First-principles data

compound  symmetry  method  E_form [eV atom⁻¹]
Ba2WO5  Pnma  hybrid DFT (HSE06)  -2.73